First-principles data

ωB97M-V//r²SCAN+rVV10 run on B2H6/chlorinated rutile-TiO2(110) (Cl_t 2.6 nm⁻², Cl_br 2.6 nm⁻²), molecular adsorption, coverage 0.87 nm⁻² (remark: not checked against measurements; depends on the slab's thickness; at best metastable, as a reacted form is lower in r2SCAN+rVV10) finished: E_ads (negative for stable adsorption) = -0.74 eV
rev-vdW-DF2 run on a-InGaZnO4 with 6.9 surface OH sites per nm², band of the Ga-O stretch of OH bonded to Ga (the lower in wavenumber of 2 such; one mode per cell) at the reacting site before the step O-ZrCl3* + H2O → O-ZrCl2(OH)* + HCl (earlier: ZrCl4 binds at O-H and loses Cl as HCl), A_cell = 1.2 nm² (remark: such values missed their lab check in r2SCAN+rVV10; one small patch, and a learned potential made the glass; other bonds also changed, which the equation doesn't show) finished: harmonic vibrational wavenumber ν̃ = 606 cm-1
r²SCAN + one-dimensional multiphonon theory with HSE06 coupling run on wurtzite gallium nitride, pair made of a substitutional Sn impurity at the Ga site and the H interstitial, net magnetization 1 μB (q = +1), 0 μB (q = 0), metastable geometry for q = 0 (remark: one charge is never the lowest (negative U); such values missed their lab check badly, and real capture can be far faster) finished: direct multiphonon-emission cross section for valence-band hole capture at room temperature, q = 0 = 8.7e-18 cm²
CCSD(T)//ωB97X-D3(BJ) run on the gas-phase dissociative electron attachment e⁻ + GeCl2(NMe2) → GeCl(NMe2)⁻ + Cl (remark: not checked against measurements) finished: thermodynamic energy threshold E_thr at 0 K = 1.37 eV